First-principles data

Formula & Symmetry & Case & Method & Remark & Result \\
\hline
V2Zn2C & R-3m & - & DFT (r2SCAN) & - & density ρ 6.564 g/cc; average nearest-neighbor distance 2.285 Å; a-axis lattice constant 2.844 Å; average distance from the Zn site to its 12 nearest neighbors 2.795 Å \\
ordered KAl0.5Ga0.5Te2 & I-42m & - & DFT-PBEsol & - & frequency of the lowest Γ-point optical mode (negative values denote imaginary frequencies) 60.15 cm^-1 \\
K3SH & Pm-3m & - & DFT-PBEsol & - & conduction-band effective mass 0.48 m_e \\
Hf4RuCo & I422 & - & DFT (r2SCAN) & doubtful & cell volume per atom 18.8 Å^3/atom \\
Ni2Sn & Fd-3m & - & DFT (r2SCAN) & - & frequency of the lowest Γ-point optical mode (negative values denote imaginary frequencies) -66.04 cm^-1 \\
HfZr3N & Pm-3m & - & DFT-PBEsol & - & Poisson's ratio (Hill) 0.270; longitudinal sound velocity v_l (polycrystalline) 5.473 km s⁻¹; transverse acoustic velocity v_T in polycrystalline form 3.073 km s⁻¹; θ_D^el 386.8 K \\
Ga2TeS & P63mc & +2.4% biaxial strain in the (0001) plane & MACE-MPA-0+D3(BJ) (machine-learned potential) & - & strain energy per atom 6.610 meV per atom; half-trace of the in-plane stress tensor (compression negative) 1.708 GPa \\
Y4Zr4PbSb3 & I4mm & - & DFT-PBEsol & - & formation enthalpy -0.79 eV/atom \\
Pd7Sb & Fm-3m & - & GFN1-xTB (tight binding) & - & cell volume per atom 15.0 Å^3/atom \\
Y2PdAg & Amm2 & - & PET-OMat-S (machine-learned potential) & without LO-TO splitting & top zone-centre optical mode 170 cm^-1 \\
AuCd2GaO4 & I-42m & - & DFT (r2SCAN) & - & cell volume per atom 14.9 Å^3/atom \\
NaAlSe2 & C2/c & - & BLYP & - & cell volume per atom 28.8 Å^3/atom \\
CdSn2I3Br3 & Cm & - & r2SCAN+rVV10 & - & cell volume per atom 35.8 Å^3/atom \\
LaMg6Al2 & P4/mmm & - & AM05 & - & cell volume per atom 23.1 Å^3/atom \\
MoAs & P-6m2 & -2% uniaxial strain along [0001] & rSCAN & - & DOS near E_F (about ±0.2 eV) 0.469 states/eV per atom; Fermi-surface average of v_F 5.257 10⁵ m/s; strain energy per atom 6.718 meV per atom; stress along the uniaxial loading direction (positive for tension) -6.678 GPa \\
BeCd2Te3 & P3m1 & - & PET-MAD-S 1.6 (machine-learned potential) & - & cell volume per atom 30.8 Å^3/atom \\